Simulation summary

- Pt5Cu (Cmmm, No. 65), V_Pt^{×} (site 1 of 3), 36-atom host supercell: r²SCAN average outward breathing displacement of the defect's nearest neighbours -0.059 Å, greatest distance moved by any host atom 0.067 Å
- Fr2PoCl4Br2 (I4/mmm, No. 139), V_Po^{×}, 36-atom host supercell: r²SCAN average outward breathing displacement of the defect's nearest neighbours -0.266 Å, greatest distance moved by any host atom 1.576 Å
- Y6GeP2Se3 (P-1), neutral P vacancy, 36-atom cell: r²SCAN average outward breathing displacement of the defect's nearest neighbours 0.083 Å, greatest distance moved by any host atom 0.102 Å
- Mg2Pd3Cu3 (Pmmm, No. 47), Cu_Mg^{×}, 32-atom host supercell: r²SCAN average outward breathing displacement of the defect's nearest neighbours -0.041 Å, greatest distance moved by any host atom 0.083 Å
- CaRhAl11 (P-1, No. 2), Ca_Al^{×} (next to 10 Al), 26-atom host supercell: r²SCAN average outward breathing displacement of the defect's nearest neighbours 0.073 Å, greatest distance moved by any host atom 0.105 Å
- Y6Ge2As3Se (P-1, No. 2), As_Ge^{×}, 36-atom host supercell: r²SCAN average outward breathing displacement of the defect's nearest neighbours -0.007 Å, greatest distance moved by any host atom 0.028 Å
- Nb3WMn8 (P3m1), neutral Mn vacancy (site 3 of 4), 36-atom cell: r²SCAN average outward breathing displacement of the defect's nearest neighbours -0.074 Å, greatest distance moved by any host atom 0.088 Å
- La2Cu3Ga6 (P31m, No. 157), V_Ga^{×} (3-fold site), 33-atom host supercell: r²SCAN average outward breathing displacement of the defect's nearest neighbours 0.164 Å, greatest distance moved by any host atom 0.248 Å